Calculated properties

Compound  Space group  Case  Functional  Cell volume per atom [Å3/atom]
Nb₂W₂Mo  I4/mmm, no. 139  +4.5% biaxial strain in the (001) plane  SCAN  17.4
InGaNAs  P3m1, no. 156  -  AM05  19.2
PtNiSi₂  Pmc2₁, no. 26  +1.2% uniaxial strain along [010]  DFT-PBEsol  13.4
TaMoS₂Se₂  P3m1, no. 156  -  DFT (LDA)  18.8